cubic AlP(110)/cubic TlBr(110) heterostructure, fit 2
functional: r²SCAN+rVV10 with HSE06 band edges
valence-band offset (AlP minus TlBr): 0.561 eV
conduction-band offset (AlP minus TlBr): 0.976 eV

rhombohedral Bi₂Se₃(0001)/tetragonal CsN₃(101) heterostructure, fit 2
functional: r²SCAN+rVV10 with HSE06 band edges
valence-band offset (Bi₂Se₃ minus CsN₃): 0.421 eV
conduction-band offset (Bi₂Se₃ minus CsN₃): -4.76 eV